First-principles data

## S (elemental sulfur) (space group P3121, No. 152), Bi_S, sublattice concentration 1/27
vdW-DF-cx results
M_tot per cell: 1 μ_B
largest local magnetic moment (spin contribution): 0.725 μ_B

## LiNbO3-type zinc tin trioxide, Au_Zn, sublattice concentration 1/8
DFT-PBEsol results
M_tot per cell: 1.074 μ_B
largest local magnetic moment (spin contribution): 0.505 μ_B

## ordered KCl0.6Br0.4 (space group C2/m, No. 12), S_Cl (site 2 of 2), doped with 16.7% sulfur
DFT (LDA) results
M_tot per cell: 1 μ_B
largest local magnetic moment (spin contribution): 0.434 μ_B

## In2AlP2Sb (space group P3m1, No. 156), Sn_In (site 3 of 4), sublattice concentration 1/12
HSEsol results
remark: doubtful
M_tot per cell: 0.000 μ_B
largest local magnetic moment (spin contribution): 0.000 μ_B

## Mn5O8 (space group C2/m), W substituting for Mn (site 1 of 3), 1 in 10
r2SCAN+rVV10 results
M_tot per cell: 9 μ_B
largest local magnetic moment (spin contribution): 3.810 μ_B

## KI (potassium iodide) (space group Immm, No. 71), Se_I, 1-in-16 doping, with -2.25% equibiaxial strain parallel to (110)
DFT (LDA) results
M_tot per cell: 1 μ_B
largest local magnetic moment (spin contribution): 0.787 μ_B

## WSe2 (tungsten(IV) selenide), neutral Vac_W in a sheet, 36 atoms/cell
DFT-r2SCAN results
remark: doubtful: the moment doesn't fit the electron count, so bands are partly filled on this k-mesh
M_tot per cell: 1.324 μ_B
largest local magnetic moment (spin contribution): 0.074 μ_B

## HfZrSi2O8 (space group I-4m2), Bi substituting for Hf, 1 in 4
DFT-r2SCAN results
M_tot per cell: 1 μ_B
largest local magnetic moment (spin contribution): 0.155 μ_B

## Cr2O3 (space group R-3c), Mn substituting for Cr, 1 in 16
DFT-PBEsol results
M_tot per cell: 1 μ_B

## Ga6P5As (space group P3m1, No. 156), neutral Vac_P (site 2 of 5), 36 atoms/cell
DFT (LDA) results
remark: doubtful
M_tot per cell: 0.000 μ_B
largest local magnetic moment (spin contribution): 0.000 μ_B

## rock-salt sodium bromide, Te_Br, sublattice concentration 1/16
r2SCAN+rVV10 results
M_tot per cell: 1 μ_B
largest local magnetic moment (spin contribution): 0.430 μ_B

## BiSbSeTe2, neutral Bi-on-Se antisite in a sheet, 20-atom cell
DFT-PBEsol results
remark: doubtful
M_tot per cell: 0.326 μ_B
largest local magnetic moment (spin contribution): 0.082 μ_B